AM05 predicts that neutral antisite Si on the C sublattice (site 1 of 3) in Si5C3Ge2 in #156 (30-atom supercell, elemental reference states) (remark: doubtful: it includes the strain energy of another functional's geometry) has an E_form of 0.37 eV.

GGA-PBE predicts that the neutral N vacancy (site 2 of 6) in Ga5InN6 in #156 (48-atom supercell, elemental reference states) has an E_form of 0.99 eV.